zinc-blende InP (F-43m), (110) surface, 14.5 Å film
functional: WC
calculated direct gap E_g,dir: 0.992 eV
observed: bulk InP (sphalerite, F-43m): band gap = 1.35 eV (at Γ)

aluminum monosulfide (AlS) (Pnnm)
functional: r2SCAN50
calculated bandgap: 4.86 eV

InN8Sc6Y (P4/mmm), neutral antisite In on the Sc sublattice (site 2 of 3), 32-atom host supercell
functional: CAM-B3LYP
remark: doubtful
calculated widest band gap in the vicinity of the Fermi level: 4.329 eV

Al4Ni5Zr (P4/mmm), (110) facet, 8.2 Å thin film
functional: r2SCAN+rVV10
surface energy: 1.92 J/m^2